compound; symmetry; case; method; remark; ²⁹Si Fermi contact term [MHz]; ²⁹Si dipolar hyperfine coupling T (A∥ = a_iso + 2T) [MHz]
beta-Si3N4; -; Ir interstitial (Ir_i), charge -2, spin 1/2, about C3h symmetry, nucleus: Si with 4 N at 1.73 to 1.75 Å, 3.09 Å from the atom with the most spin, mean of 6 alike; r2SCAN on HSE06 geometries; "this charge is never the stable one; the isotropic part lacks core polarization"; 2.30; -0.35
Si; -; Co interstitial (Co_i), charge 0, spin 1/2, about D3d symmetry, nucleus: Si with 4 Si at 2.35 to 2.36 Å, 7.05 Å from the atom with the most spin, mean of 12 alike; PBEsol on HSE06 geometries; "not HSE06's ground state; another electronic state than HSE06's; not a gapped ground state in this method; the isotropic part lacks core polarization"; 0.41; -0.12
4H-SiC; -; Be–Ti defect pair (Be_Si–Ti_Si), 4H polytype, charge -1, spin 1/2, on the hexagonal site of Si and the quasi-cubic site of Si, about C1 symmetry, nucleus: Si with 4 C at 1.86 to 1.90 Å, 1.86 Å from the atom with the most spin, the highest in isotropic coupling's size of 3 such; r2SCAN on HSE06 geometries; the isotropic part lacks core polarization; 25.6; -0.81
α-quartz SiO2; P3221; C on Si's site next to Zr on Si's site, charge +1, spin 1/2, about C1 symmetry, nucleus: Si with 4 O at 1.60 to 1.68 Å, 1.68 Å from the atom with the most spin; r2SCAN on HSE06 geometries; the isotropic part lacks core polarization; 40.1; -0.75
sinoite (Si2N2O); -; N–N defect pair (N_O–N_O), charge +1, spin 1/2, about Cs symmetry, nucleus: Si with 1 O at 1.62 Å and 3 N at 1.72 to 1.75 Å, 5.59 Å from the atom with the most spin, mean of 2 alike; HSE; the isotropic part lacks core polarization; -1.61; -0.20
zinc-blende SiGe; -; Cd substituting for Si (Cd_Si), an ordered alloy, charge 0, spin 1, about C3v symmetry, nucleus: Si with 4 Ge at 2.36 to 2.41 Å, 2.36 Å from the atom with the most spin, mean of 3 alike; DD-PBE0 on HSE06 geometries; "the ground state is unsure; probably depends on the cell's size; the isotropic part lacks core polarization"; 2.76; -0.68
HfSiO4; I41/amd; P on Si's site next to interstitial H, charge -1, spin 1/2, about C1 symmetry, nucleus: Si with 4 O at 1.63 to 1.64 Å, 3.32 Å from the atom with the most spin; r2SCAN on HSE06 geometries; "this charge is never the stable one; the isotropic part lacks core polarization"; 0.51; -1.10